Calculated properties

formula; symmetry; method; result
YSc2Mg5; I4/mmm; DFT-r2SCAN; "elastic constant (C11) 105 GPa; elastic constant (C12) -3.5 GPa; elastic constant (C13) 37.3 GPa; elastic constant (C33) 64.1 GPa; elastic constant (C44) 48.0 GPa; elastic constant (C66) 14.6 GPa"
orthorhombic Hf2RuIr; No. 63; DFT-r2SCAN; "elastic constant (C44) 82.8 GPa; elastic constant (C55) 101 GPa; elastic constant (C66) 26.4 GPa"
monoclinic KErW2O8; -; DFT-r2SCAN; elastic constant (C46) -18.8 GPa
cubic NbFe4In; No. 216; DFT-r2SCAN; "elastic constant (C11) 245 GPa; elastic constant (C12) 109 GPa; elastic constant (C44) 101 GPa"
trigonal TiVW; No. 156; DFT-r2SCAN; "elastic constant (C11) 268 GPa; elastic constant (C12) 154 GPa; elastic constant (C13) 117 GPa; elastic constant (C33) 281 GPa; elastic constant (C44) 81.6 GPa; elastic constant (C14) -3.6 GPa"
LaNi9Si2; I41/amd; DFT-r2SCAN; "elastic constant (C11) 293 GPa; elastic constant (C12) 128 GPa; elastic constant (C13) 122 GPa; elastic constant (C33) 284 GPa; elastic constant (C44) 77.6 GPa; elastic constant (C66) 82.3 GPa"
Nb6GaC4; Cmcm; DFT-r2SCAN; "elastic constant (C11) 424 GPa; elastic constant (C12) 171 GPa; elastic constant (C13) 146 GPa; elastic constant (C22) 382 GPa; elastic constant (C23) 155 GPa; elastic constant (C33) 405 GPa"
CaIrVO6; C2/c; DFT-r2SCAN; elastic constant (C46) 20.3 GPa
orthorhombic Fe3Pd2Pt; No. 65; DFT-r2SCAN; "elastic constant (C44) 99.2 GPa; elastic constant (C55) 96.8 GPa; elastic constant (C66) 128 GPa"
monoclinic GeP7; No. 14; DFT-r2SCAN; "elastic constant (C11) 160 GPa; elastic constant (C12) 5.2 GPa; elastic constant (C13) 7.3 GPa; elastic constant (C22) 45.4 GPa; elastic constant (C23) 14.3 GPa; elastic constant (C33) 49.9 GPa"
rhombohedral Sc4Pd2Cu; No. 166; DFT-r2SCAN; "elastic constant (C11) 125 GPa; elastic constant (C12) 84.7 GPa; elastic constant (C13) 70.9 GPa; elastic constant (C33) 122 GPa; elastic constant (C44) 38.2 GPa; elastic constant (C14) 3.0 GPa"
monoclinic IrSiS; No. 14; DFT-r2SCAN; "elastic constant (C44) 92.3 GPa; elastic constant (C55) 93.0 GPa; elastic constant (C66) 108 GPa; elastic constant (C15) 4.2 GPa; elastic constant (C25) -21.5 GPa; elastic constant (C35) -26.5 GPa"